Co15Ni2Pd (P-31m) (double counting: fixed, bands: r2scan, kelvin: 600) was studied in r²SCAN+DMFT at 600 K with a fixed double counting, where its magnetic ions' share of the states at the poorer edge of the gap by DMFT, taken as 0 if there is no gap or a wide band sets it equals 0.00 %.